DFT results

According to r2SCAN meta-GGA, the (11-24) surface plane of hexagonal Ni3GaSb [P-6m2] (spin polarisation off) has a work function of 4.6 eV.
According to HSE06 hybrid DFT, monoclinic LiMgNiZn3 [C2] has a volume of 15 Å³ per atom.
According to r2SCAN meta-GGA, the (111) surface plane of orthorhombic TaNiAs [Pnma] (spin polarisation off) has a surface energy of 1.4 J/m².
According to G₀W₀@r2SCAN, tetragonal NaGaSe2 [I4/mcm] (start: r²SCAN) has a least direct gap by G0W0 from r2SCAN of 3.31 eV and an excess of the least direct gap over the band gap by G0W0 from r2SCAN of 0.14 eV.